Computed values

| Crystal | Space group | Case | Theory | Remark | Calculated smallest direct gap [eV] |
|---|---|---|---|---|---|
| FePtSi<sub>2</sub> (iron platinum silicide) | No. 4 | (001) face, d<sub>slab</sub> = 4.7 Å | HSE06 hybrid DFT | doubtful: the step to a band edge, which was taken from another method's bands, may not hold here | 0.618 |